| crystal | symmetry | functional | result |
|---|---|---|---|
| Ba5SeS4 | Immm | r2SCAN + spin-orbit coupling | VB spin splitting 0.00 meV; valence-band spin-splitting coefficient α 0.00 eV Å; energy separation of the spin-split conduction bands 0.00 meV; spin-splitting parameter α of the conduction band 0.00 eV Å |
| MoNi₁₄Rh | Amm2 | r²SCAN | Bader volume averaged over Mo sites 12.5 Å^3; Bader volume averaged over Ni sites 10.8 Å^3; Bader volume averaged over Rh sites 14.2 Å^3 |
| MgFeSn₂O₆ | P1 | r2SCAN+U | rigidity modulus 65.9 GPa; elastic modulus 174 GPa; Poisson ratio (ν) 0.32; ρ_calc 5.97 g/cm3; incompressibility K 158 GPa; universal anisotropic index 0.53 |
| Y₈NSe₃S₄ | R-3m | r²SCAN | imaginary part of the interband dielectric function at 3 eV 2.0; imaginary part of the interband dielectric function at 5 eV 5.3 |
| LaAg5Al2 | Immm | r²SCAN | ħω_p (intraband, unscreened) 5.06 eV; minimum unscreened plasma energy over polarizations 4.53 eV; lowest-energy plasmon 9.12 eV; plasmonic figure of merit −ε′/ε″ at 633 nm 1.2; fraction of incident sunlight absorbed by an opaque specimen 29 %; visible transmittance T_vis at a film thickness of 10 nm 37 % |
| BeThN₂ | Cmcm | r2SCAN + spin-orbit coupling | r²SCAN bandgap including SOC 0.10 eV |
| BaAu₂BiAs | P2₁/m | r2SCAN+rVV10 | imaginary part of the interband dielectric function at 0.5 eV 36; imaginary part of the interband dielectric function at 0.75 eV 22; imaginary part of the interband dielectric function at 1 eV 14; imaginary part of the interband dielectric function at 1.25 eV 14; imaginary part of the interband dielectric function at 1.5 eV 15; imaginary part of the interband dielectric function at 2 eV 17 |
| Tl₃AsCl₆ | P2₁/c | r2SCAN+rVV10 | E_form -1.06 eV/atom |
| C₃H₇ClFN | P2₁/c | r2SCAN+rVV10 | minimum H–N interatomic distance 1.04 Å; minimum C–H interatomic distance 1.08 Å; minimum C–F interatomic distance 1.40 Å; minimum H–Cl interatomic distance 2.08 Å |
| CaRh6Si4 | P-6m2 | r²SCAN | 11 component of the elastic stiffness tensor in Voigt notation 322 GPa; 12 component of the elastic stiffness tensor in Voigt notation 132 GPa; 13 component of the elastic stiffness tensor in Voigt notation 164 GPa; 33 component of the elastic stiffness tensor in Voigt notation 297 GPa; 44 component of the elastic stiffness tensor in Voigt notation 109 GPa |
| Y₄PtZn₃ | P4/mmm | r²SCAN | ⟨q_Bader⟩(Y) 1.55 e; ⟨q_Bader⟩(Pt) -2.01 e; ⟨q_Bader⟩(Zn) -1.40 e |
| Mn2Fe2Ni2GaAl | P-4m2 | r²SCAN | normalized volume derivative of the magnetic moment, (V/M)(dM/dV) 1.02; incompressibility K 151 GPa |
| NiCoCl₄ | P2/m | r2SCAN+U+rVV10 | E_form -1.05 eV/atom |
| Sr₂Zn₃AlGe₄ | P-4m2 | r²SCAN | electron occupation of the 4p subshell per germanium atom 3.7; centre of gravity of the occupied Ge 4p states with respect to the Fermi energy -3.12 eV |
| Bi₂MgTe₄ | R-3m | r2SCAN+rVV10 | magnitude of e²qQ/h at the Mg site 0.486 MHz; position of the highest-frequency peak in the magnesium NQR spectrum 0.146 MHz |
| KTlAg₂I₄ | I222 | r2SCAN+rVV10 | main component V_zz of the EFG tensor at Ag -14.9 ×10²¹ V/m²; EFG asymmetry (Ag) 0.14; main component V_zz of the EFG tensor at I 30.9 ×10²¹ V/m²; EFG asymmetry (I) 0.43; magnitude of e²qQ/h at the I site 514 MHz; position of the highest-frequency peak in the iodine NQR spectrum 149 MHz |
| YGaSn₂ | P4/mmm | r²SCAN | electron occupation of the 4d subshell per yttrium atom 2.3; centre of gravity of the occupied Y 4d states with respect to the Fermi energy -2.84 eV; electron occupation of the 4s subshell per gallium atom 1.4; centre of gravity of the occupied Ga 4s states with respect to the Fermi energy -5.50 eV; electron occupation of the 4p subshell per gallium atom 1.9; centre of gravity of the occupied Ga 4p states with respect to the Fermi energy -3.32 eV |
| Sc₄RuRh₂Sn | R-3m | r²SCAN | volume per atom 17.9 Å³ per atom |
| LiSr₂PuSe₄ | P2/m | r2SCAN+rVV10 | minimum Li–Se interatomic distance 2.90 Å; minimum Pu–Se interatomic distance 2.90 Å; minimum Sr–Se interatomic distance 3.07 Å |
| Cs₃Ga₂F₉ | P6₃/mmc | r²SCAN | formation energy relative to the convex hull 0.0 meV atom⁻¹; energy of cohesion 4.16 eV/atom; ρ_calc 4.65 g/cm3 |
| Hf2Pd2AlBi | I-42d | r²SCAN | electron occupation of the 5d subshell per hafnium atom 2.9; occupied Hf 5d band center relative to the valence band maximum -2.28 eV; electron occupation of the 4d subshell per palladium atom 9.1; occupied Pd 4d band center relative to the valence band maximum -4.14 eV; electron occupation of the 3p subshell per aluminum atom 2.5; occupied Al 3p band center relative to the valence band maximum -2.07 eV |
| Na₂In₂GeSe₆ | Cc | r2SCAN+rVV10 shifted to the HSE06 gap | theoretical blueshift of the absorption onset from the bandgap 0.32 eV; direct-transition absorption onset at α = 10 × 10⁴ cm⁻¹ 3.35 eV; 589 nm absorption coefficient due to k-conserving transitions 0.00 per μm; limiting efficiency of a 0.5-micrometre-thick solar cell based on the direct absorption spectrum 9.3 % |
| Sr2Bi2O2Se3 | C2/m | r²SCAN | main component V_zz of the EFG tensor at Sr 5.42 ×10²¹ V/m²; EFG asymmetry (Sr) 0.52; magnitude of e²qQ/h at the Sr site 40.0 MHz; position of the highest-frequency peak in the strontium NQR spectrum 6.52 MHz; main component V_zz of the EFG tensor at Bi -34.8 ×10²¹ V/m²; EFG asymmetry (Bi) 0.11 |
| BaNi₂Ga₅ | Immm | r²SCAN | rigidity modulus 48.6 GPa; elastic modulus 118 GPa; Poisson ratio (ν) 0.22; ρ_calc 6.89 g/cm3; incompressibility K 66.7 GPa; universal anisotropic index 0.32 |